Simulation summary

At the DFT (PBEsol) level, AgCuAl2S4 (I-42m, no. 121) (at a pressure of 15 GPa) shows a directionally averaged hole effective mass (harmonic mean) of 0.533 m₀. According to optB86b-vdW, InScZnO4 (R3m) (+1% biaxial strain in the (0001) plane) has a directionally averaged hole effective mass (harmonic mean) of 2.278 m₀. At the r2SCAN+D3(BJ) level, In3GaS4 (Cm) (+2% biaxial strain in the (100) plane) shows a directionally averaged hole effective mass (harmonic mean) of 0.305 m₀, a strain energy Es of 6.259 meV/atom and a mean in-plane stress (negative in compression) of 1.976 GPa. At the DFT (r2SCAN) level, MgZnHg4S6 (Cm) shows a directionally averaged hole effective mass (harmonic mean) of 0.251 m₀.